With rev-vdW-DF2, we obtain for SiH3CH3 on Co/Si-terminated CoSi(100) with preadsorbed Cp (1.9 nm⁻²) (surface cell area 1.56 nm²) (remark: it may split as it lands) a closest Si(ads)–Co(surf) contact of 2.30 Å, a shortest silicon-silicon bond from adsorbate to surface of 2.73 Å, a closest H(ads)–Co(surf) contact of 1.50 Å, a C–H bond distance in the adsorbate of 1.10 Å, a C–Si bond distance in the adsorbate of 1.89 Å and a longest Si-H bond length in the adsorbate of 1.83 Å.